Simulation summary

a (010)-oriented Cu5Pd6V surface in Cmmm (17.5 Å thick film) was studied in r²SCAN+SOC, where its vacuum work function equals 4.6 eV.
A neutral vacant bismuth site (VBi) in Bi2CuCs5 in R-3m (32-site supercell) was studied in DSH, where its calculated HOMO-LUMO gap equals 0.615 eV, its total spin magnetic moment of the cell equals 1 μ_B and its maximum atom-resolved spin moment equals 0.064 μ_B.
The (100) surface of SrRuSi3 in I4mm (8.4 Å film) was studied in HSEsol, where its vacuum work function equals 3.6 eV.
Within r²SCAN+SOC, BiIn2Sr in Pmmn is found to have a mean atomic volume of 32 Å³/atom.
SnNi2Nb in Fm-3m was studied in DFT-HSE06 (remark: doubtful: it includes the strain energy of another functional's geometry), where its E_f equals -0.3 eV/atom.
Manganese incorporated on the cobalt sublattice (MnCo) in SnZnCoRh in F-43m (12.5% Mn substitution) was studied in PBEsol+DMFT, where its largest screened d-shell local moment in the paramagnetic phase equals 2.797 μ_B and its largest instantaneous d-shell moment m_inst equals 3.103 μ_B.
Cl substituting for O (site 2 of 3) in alpha-BaZrP2O8 in C2/m (1 in 32) was studied in optB86b-vdW, where its total spin magnetic moment of the cell equals 0.999 μ_B and its maximum atom-resolved spin moment equals 0.311 μ_B.
a (101)-oriented Zn3HfMg2 surface in P4/mmm (12.0 Å thick film) was studied in PET-OMAD-S (machine-learned potential), where its surface formation energy equals 1.3 J m⁻².
A neutral In vacancy (site 2 of 2) in Y3Sc3In2N8 in P2/m (32-atom cell) was studied in MS0, where its total spin magnetic moment of the cell equals 3.002 μ_B and its maximum atom-resolved spin moment equals 0.314 μ_B.
The (100) surface of CaMnOS in Cmc21 (3.7 Å film) was studied in DFT-r2SCAN (remark: not the ground state; doubtful: the cells may differ in a second way, such as a distortion that only some of them made, so their differences needn't come from the stated change), where its surface formation energy equals 0.8 J m⁻².
Within r²SCAN+rVV10, the (10-10) surface of CaCu2Si in P63/mmc (3.5 Å film) is found to have a surface formation energy of 1.6 J m⁻².
Tellurium incorporated on the selenium sublattice (TeSe) (site 3 of 4) in Sn4NbS6Se4 in P3m1 (substituted fraction x = 1/12) was studied in DFT-r2SCAN (remark: doubtful: it includes the strain energy of another functional's geometry), where its ΔE_sub equals 0.8 eV.